Computed values

Formula; System; Method; Remark; P_ionic from formal oxidation states [μC/cm2]
perovskite-type KTaO3 in which niobium replaces 6 of the tantalum atoms in 8 formula units; unstressed Cm phase, single quasi-random configuration, pseudocubic frame with a ≤ b ≤ c; DFT-PBEsol; "not checked against measurements; the cell is polar, so this may be a frozen ferroelectric's response; one mode may be slightly unstable; the soft mode is very sensitive to the pseudopotentials; includes local shifts around the defects"; 20.3
Zn/La co-doped CaTiO3 perovskite (1 Zn replacing Ti and 2 La replacing Ca per 8 f.u.); most stable configuration found, fully relaxed, P1 symmetry, pseudocubic a ≤ b ≤ c; DFT (LDA); "not checked against measurements; the perovskite cell's tilts and polarity may come from its cation order; the cell is polar, so this may be a frozen ferroelectric's response; includes local shifts around the defects"; 4.9
anatase cell of 16 TiO2 units with 1 La and 1 V occupying Ti positions; most stable arrangement identified, P1 cell fully relaxed at 0 GPa, ideal anatase axis convention with a ≤ b; r2SCAN+rVV10; "not checked against measurements; the cell is polar, so this may be a frozen ferroelectric's response; includes local shifts around the defects"; 8.0
perovskite SrZrO3 with 2 Ga for Zr and 1 O vacancy in 8 formula units; lowest arrangement found, stress-free, space group Amm2, pseudocubic axes a ≤ b ≤ c; DFT (LDA); "not checked against measurements; the cell is polar, so this may be a frozen ferroelectric's response; its symmetry isn't settled; includes local shifts around the defects"; 1.1
perovskite BaTiO3 with 2 N for O and 1 O vacancy in 8 formula units; lowest arrangement found, stress-free, space group P1, pseudocubic axes a ≤ b ≤ c; DFT-PBEsol; "not checked against measurements; the cell is polar, so this may be a frozen ferroelectric's response; includes local shifts around the defects"; 19.2
La-doped rutile TiO2 with 2 La replacing Ti and 1 O vacancy per 8 formula units; lowest-energy arrangement considered, (101) film with in-plane lattice parameters fixed to those of SnO2, SG P1, axes as in ideal rutile; DFT-PBEsol; "not checked against measurements; the rutile cell is probably only metastable; the rutile cell is partly reconstructed; for one orientation of the dopants; the film keeps a shear from its dopants' order; undoped rutile TiO2 comes out much too soft; includes local shifts around the defects"; 10.6